DFT results

Q: What does transition-state theory on optB88-vdW//r²SCAN+rVV10 give for tetrakis(dimethylamido)hafnium adsorbed on a full inhibitor layer of pivalic acid (bound by tBuCOOH + OH* → C5H9O2* + H2O; 2.8 per nm²), less one molecule per cell, on amorphous SiO₂ surface with an OH density of 4.1 nm⁻² (surface cell area 1.45 nm², p = 10 Pa) (remark: not checked against measurements; one patch of a glass that a learned potential made; the slab has a lower form; with estimated vibrations)?
A: The log10 θ_mol,eq (fractional, non-reactive) at 250 °C is -3.4.

Q: What does transition-state theory on optB88-vdW//r²SCAN+rVV10 give for MoCl5 adsorbed on a full inhibitor layer of pyridine (bound by pyridine → C5H4N* + ½ H2; 4.7 per nm²) on clean W(110) surface (surface cell area 1.48 nm², p = 10 Pa) (remark: not checked against measurements; each molecule is taken to wait as the bound ion; the adsorbed precursor is ionized, so this holds only at about one per cell; with estimated vibrations)?
A: The log10 θ_mol,eq (fractional, non-reactive) at 400 °C is 0.0.